DFT results

Crystal & Case & Method & Remark & Result \\
\hline
otherwise H-covered Si(001)-2×1 & reaction Ge2H6(g) → Ge2H5* + H* (dissociative adsorption) at the two atoms of one dimer (bare Si and bare Si), 2.36 nm² cell & transition-state theory on HSE06-D3(BJ)//r²SCAN+rVV10 with a ωB97M-V cluster correction & r2SCAN+rVV10 missed its lab check on barriers & log10 k (s⁻¹) for barrier crossing from the adsorbed state, 800 °C 10.8; log10 k (s⁻¹) for barrier crossing from the adsorbed state, 1000 °C 11.0 \\
otherwise clean Si(001)-2×1 & reaction Cl* + H* → HCl(g) (recombinative desorption) at facing atoms of two dimer rows (Ge-Cl and Ge-H), 2.36 nm² cell & transition-state theory on RPBE//r²SCAN+rVV10 & r2SCAN+rVV10 missed its lab check on barriers; a state with two lone dangling bonds may have a lower, spin-polarized form; the products lie above the transition state & common logarithm of the reaction rate constant over the barrier (s⁻¹) at T = 400 °C 5.6; common logarithm of the reaction rate constant over the barrier (s⁻¹) at T = 600 °C 7.4; common logarithm of the reaction rate constant over the barrier (s⁻¹) at T = 800 °C 8.5; common logarithm of the reaction rate constant over the barrier (s⁻¹) at T = 1000 °C 9.3 \\